Calculated properties

* amorphous InGaZnO4 generated with a cooling rate of 3 K/ps, Ga atom (bonded to 4 O; 3.88 Å from the defect) at an O vacancy with one H 2.3 Å away (charge -1; as H on metal; the missing O was bonded to 2 In and 1 Ga; the metals nearest to the vacant site are Ga at 1.4 Å, In at 1.8 Å, In at 2.2 Å, Ga at 3.3 Å and Zn at 3.5 Å): r2SCAN (remark: not checked against measurements; a learned potential made the glass; metals trap two of the electrons, and in HSE06 such forms are almost never as stable as charge +1; without the cell's charged background, about 0.2 eV higher per unit of positive charge; with the core hole its sign may differ) initial-state Ga 1s binding-energy shift (relative to its element's mean in the defect-free film) -0.28 eV, initial-state Ga 1s binding-energy shift (relative to the same atom without the defect) -0.04 eV
* amorphous oxide of Ga and Zn in the atomic ratio 2:1, Ga atom (bonded to 4 O; 3.59 Å from the defect) at interstitial H (charge -1; as H on metal; nearest metals Zn at 1.7 Å, Zn at 1.7 Å, Ga at 2.5 Å, Ga at 3.1 Å and Ga at 3.3 Å): r2SCAN (remark: not checked against measurements; a learned potential made the glass; usually not the lowest form at this charge; includes a lasting rearrangement of the glass; without the cell's charged background, about 0.2 eV higher per unit of positive charge; with the core hole its sign may differ) initial-state Ga 1s binding-energy shift (relative to its element's mean in the defect-free film) -0.17 eV, initial-state Ga 1s binding-energy shift (relative to the same atom without the defect) 0.03 eV
* a-In–Ga–Zn–O with cation ratio In:Ga:Zn = 1:3:6, Ga atom (bonded to 4 O; 2.85 Å from the defect) at an O vacancy holding one H (charge +1; as H on metal; the missing O was bonded to 1 Ga and 2 Zn; nearest metals Zn at 1.8 Å, Ga at 1.8 Å, Ga at 2.8 Å, Zn at 2.9 Å and Zn at 3.4 Å): r2SCAN (remark: not checked against measurements; a learned potential made the glass; without the cell's charged background, about 0.2 eV higher per unit of positive charge; with the core hole its sign may differ) initial-state Ga 1s binding-energy shift (relative to its element's mean in the defect-free film) -0.22 eV, initial-state Ga 1s binding-energy shift (relative to the same atom without the defect) 0.12 eV
* amorphous oxide of In and Ga in the atomic ratio 1:5, Ga atom (bonded to 4 O; 3.39 Å from the defect) at an O vacancy (charge 0; the missing O was bonded to 2 In and 2 Ga; nearest metals Ga at 1.0 Å, Ga at 2.2 Å, In at 2.2 Å, In at 2.8 Å and Ga at 3.2 Å): r2SCAN (remark: not checked against measurements; a learned potential made the glass; with the core hole its sign may differ) initial-state Ga 1s binding-energy shift (relative to its element's mean in the defect-free film) 0.31 eV, initial-state Ga 1s binding-energy shift (relative to the same atom without the defect) 0.05 eV